Calculated properties

When neutral antisite aluminum on the magnesium sublattice (Al_{Mg}) in AlMg3Y3Zn2 in P31m, no. 157 (27-atom cell) is calculated with LDA, the density of states within about 0.4 eV of the Fermi level is 0.664 states/eV per atom.
We ran r²SCAN on selenium replacing tellurium (Se_{Te}) (next to 3 Ge and 3 Sc) in a sheet of GeScTe3 (1 in 12) and found that its density of states within about 0.4 eV of the Fermi level is 0.404 states/eV per atom.
We ran r²SCAN on tantalum replacing hafnium (Ta_{Hf}) in AuHfNb in P4/nmm, no. 129 (1 in 8) and found that its density of states within about 0.4 eV of the Fermi level is 0.744 states/eV per atom.
When indium replacing gallium (In_{Ga}) (4-fold site) in Ga2Rh2Y in Cmme, no. 67 (1 in 12) is calculated with r²SCAN, the density of states within about 0.4 eV of the Fermi level is 0.469 states/eV per atom.
When calcium replacing lanthanum (Ca_{La}) in AuLa2Rh3Sb4 in C222, no. 21 (1 in 6) is calculated with GGA-PBEsol, the density of states within about 0.4 eV of the Fermi level is 0.512 states/eV per atom.
When a neutral hafnium vacancy (V_{Hf}) (site 1 of 3) in Hf5Ru6Zr in Cmmm, no. 65 (36-atom cell) is calculated with HSE, the density of states within about 0.4 eV of the Fermi level is 0.207 states/eV per atom.
We ran GGA-PBEsol on Co3Fe4Ni9 in R-3m, no. 166 and found that its density of states within about 0.4 eV of the Fermi level is 0.848 states/eV per atom, its spin polarisation near the Fermi level is -47.33 %, its shear modulus (Hill average) is 111.1 GPa, its Young's modulus (Hill average) is 287.0 GPa, its elastic constant C11 is 412.7 GPa and its elastic constant C12 is 161.9 GPa.
We ran GGA-PBEsol on Hf4PtGa3 in Pmm2 and found that its density of states within about 0.4 eV of the Fermi level is 0.588 states/eV per atom.
We ran optB86b-vdW on MgLaPd2 in R-3m and found that its density of states within about 0.4 eV of the Fermi level is 0.469 states/eV per atom.
We ran TM on Mg3RhPt2 in P-3m1 and found that its density of states within about 0.4 eV of the Fermi level is 0.245 states/eV per atom.
When a neutral platinum vacancy (V_{Pt}) (next to 3 Se and 3 Te) in PtSeTe in P-3m1, no. 164 (36-atom cell) is calculated with LDA, the density of states within about 0.4 eV of the Fermi level is 0.382 states/eV per atom.
We ran optB88-vdW on neutral antisite germanium on the silicon sublattice (Ge_{Si}) in GeSiSrZn2 in I4mm, no. 107 (25-atom cell) and found that its density of states within about 0.4 eV of the Fermi level is 0.216 states/eV per atom.